[r2SCAN meta-GGA] Pd7Cu2 in C2/m: volume = 14.2 Å³ per atom
[r2SCAN meta-GGA] NNbTi4 in C2/c, No. 15: wavelength (dip in reflectance) = 390 nm, reflectance (dip in reflectance) = 50 %
[r2SCAN meta-GGA] AsLaS3 in P2_1/m, No. 11 (remark: elastically unstable): elastic constant (C44) = -6.2 GPa, elastic constant (C55) = 33.0 GPa, elastic constant (C66) = 24.9 GPa, elastic constant (C15) = 8.8 GPa, elastic constant (C25) = 10.6 GPa, elastic constant (C35) = 8.9 GPa
[r2SCAN+rVV10] C24H30N4O6P2 in P-1, No. 2: bulk over shear modulus = 3.19, longitudinal sound speed = 4.05 km/s, transverse sound speed = 1.90 km/s, mean sound speed = 2.14 km/s, Debye temperature = 310 K, minimum lattice thermal conductivity = 1.0 W/(m K)